Calculated properties

Within RPBE, a threefold-coordinated Si atom with one dangling bond and three C neighbours, near the interface between Al$_{2}$O$_{3}$ and 4H-SiC(0001) (0.8 Å into the 4H-SiC from interface 1, the Si face, (0001), of 4H-SiC against Al2O3, total charge 0, reaction: Si• + NH3 → Si-NH2 + H) (remark: one path at one site in one model; an end point may not be fully relaxed; not checked against measurements) is found to have an E$_{FS}$ − E(DB⁰) − E(NH$_{3}$, gas) of 0.64 eV.